SnSCNF (No. 62) by optPBE-vdW -> energy of formation -0.75 eV per atom
Mn$_{2}$AlSi (No. 123) by GGA-PBEsol -> energy of formation -0.35 eV per atom
Pd$_{5}$AuAl$_{6}$ (No. 10) by r²SCAN -> energy of formation -0.80 eV per atom
Ti$_{2}$Si (No. 140) by vdW-DF-cx (remark: doubtful: it includes the strain energy of another functional's geometry) -> energy of formation -0.72 eV per atom
Li$_{2}$Cd$_{2}$Ag (No. 83) by GGA-PBEsol -> energy of formation -0.22 eV per atom
IrCo2Al4 (Cmmm) by SCAN (remark: doubtful: it includes the strain energy of another functional's geometry) -> energy of formation -0.72 eV per atom
YSiO (No. 166) by rev-vdW-DF2 (remark: doubtful: it includes the strain energy of another functional's geometry) -> energy of formation -2.34 eV per atom
Mo$_{3}$WSeS$_{7}$ (No. 8) by r²SCAN+D3(BJ) -> energy of formation -1.01 eV per atom
MgRuCoSi (No. 216) by vdW-DF-cx (remark: doubtful: it includes the strain energy of another functional's geometry) -> energy of formation -0.31 eV per atom
Hf$_{4}$ZrS$_{4}$Se$_{6}$ (No. 8), isolated sheet, 1-layer slab by PET-OMat-S+D3(BJ) (machine-learned potential) -> energy of formation -1.38 eV per atom
Cs$_{3}$K$_{2}$LiBi$_{2}$ (No. 166) by AM05 (remark: doubtful: it includes the strain energy of another functional's geometry) -> energy of formation -0.37 eV per atom
Ta$_{4}$NiP (No. 124) by r²SCAN+rVV10 -> energy of formation -0.52 eV per atom